{"compound": "ScPdSi", "space_group": "Pnma", "system": "Ge substituting for Si, 1 in 8", "method": "PBEsol", "energy of substitution [eV]": 0.17}
{"compound": "Mg2Hf2Pt3", "space_group": "R-3m", "system": "point defect Ta_Hf, 1 in 8", "method": "optB88-vdW", "remark": "doubtful: it includes the strain energy of another functional's geometry", "energy of substitution [eV]": 1.70}
{"compound": "NbO", "space_group": "Pm-3m", "system": "point defect Cu_Nb, 1 in 12", "method": "HSE06", "energy of substitution [eV]": 2.62}
{"compound": "Al2MnWO8", "space_group": "Cmmm", "system": "point defect Cd_Al, 1 in 4", "method": "LDA", "remark": "doubtful: it includes the strain energy of another functional's geometry", "energy of substitution [eV]": 6.78}
{"compound": "Ca2Nb2O7", "space_group": "Fd-3m", "system": "K substituting for Nb, 1 in 8", "method": "PBEsol", "energy of substitution [eV]": 12.12}
{"compound": "Ba2LaTaO6", "space_group": "R-3", "system": "Li substituting for Ta, 1 in 4", "method": "PBEsol", "energy of substitution [eV]": 12.63}
{"compound": "palmierite-type Sr3V2O8", "system": "point defect Ti_Sr (10-fold site), 1 in 6", "method": "HSE06", "energy of substitution [eV]": 3.27}
{"compound": "double perovskite Sr2AlNbO6", "system": "point defect Ni_Nb, 1 in 4", "method": "r²SCAN+rVV10", "energy of substitution [eV]": 9.71}
{"compound": "rock salt TiN", "space_group": "Fm-3m", "system": "point defect Ce_Ti, 1 in 16", "method": "r2SCAN", "remark": "doubtful", "energy of substitution [eV]": 2.74}
{"compound": "Cu2HgSnTe4", "space_group": "I-42m", "system": "point defect Sb_Sn, 1 in 4", "method": "r2SCAN", "remark": "doubtful: it includes the strain energy of another functional's geometry", "energy of substitution [eV]": 0.87}
{"compound": "Ti6N", "space_group": "P-31m", "system": "point defect O_N, 1 in 4", "method": "MACE-MPA-0 (machine-learned potential)", "energy of substitution [eV]": -1.80}
{"compound": "Cr2B", "space_group": "I4/mcm", "system": "point defect C_B, 1 in 8", "method": "optB88-vdW", "remark": "doubtful: it includes the strain energy of another functional's geometry", "energy of substitution [eV]": 0.92}
{"compound": "A15 Mo3Sn", "space_group": "Pm-3n", "system": "point defect Ga_Mo, 1 in 24", "method": "r²SCAN+SOC", "energy of substitution [eV]": 1.13}
{"compound": "BeAg2GeSe4", "space_group": "I-4", "system": "point defect Br_Se, 1 in 16", "method": "r2SCAN", "energy of substitution [eV]": 0.38}
{"compound": "triclinic CuWO4", "system": "point defect Sc_Cu, 1 in 4", "method": "PBEsol", "remark": "not the ground state", "energy of substitution [eV]": -7.99}
{"compound": "Hf2SnS3Se3", "space_group": "P3m1", "system": "point defect In_Sn, 1 in 4", "method": "rMS-RPBEl", "remark": "doubtful: it includes the strain energy of another functional's geometry", "energy of substitution [eV]": 0.78}
{"compound": "LuPdAs", "space_group": "P31m", "system": "point defect Ni_Pd, 1 in 9", "method": "PBEsol", "energy of substitution [eV]": 0.61}
{"compound": "In5GaPSb5", "space_group": "Cm", "system": "point defect Cd_In (site 1 of 5), 1 in 15", "method": "HSE06", "energy of substitution [eV]": 0.67}
{"compound": "B6C", "space_group": "R-3m", "system": "Ge substituting for C, 1 in 8", "method": "r2SCAN", "energy of substitution [eV]": 1.40}
{"compound": "In5Ga2As7", "space_group": "Cm", "system": "Cd substituting for In (site 4 of 5), 1 in 15", "method": "vdW-DF3-opt2", "remark": "doubtful: it includes the strain energy of another functional's geometry", "energy of substitution [eV]": 0.71}
{"compound": "α′-Ag3In", "system": "point defect Bi_Ag, 1 in 24", "method": "r²SCAN+rVV10", "remark": "doubtful", "energy of substitution [eV]": 0.87}
{"compound": "monoclinic Sr2SiO4", "system": "point defect Rh_Sr (17-fold site), 1 in 8", "method": "MACE-MPA-0 (machine-learned potential)", "energy of substitution [eV]": 7.74}
{"compound": "B3 ZnO", "system": "point defect Pt_Zn, 1 in 16", "method": "PBEsol", "energy of substitution [eV]": 5.52}
{"compound": "Ti5Se4", "space_group": "I4/m", "system": "Mg substituting for Ti (12-fold site), 1 in 15", "method": "HSE06", "energy of substitution [eV]": 1.33}